| Compound | Space group | Theory | Volume [Å³ per atom] |
|---|---|---|---|
| As2P2S | Cmcm | r²SCAN | 26.4 |